Calculated properties

1. AuAg₂Sb₂ (space group #41): DFT-PBE (remark: doubtful) density of states within about 0.2 eV of the Fermi level 0.274 states/eV per atom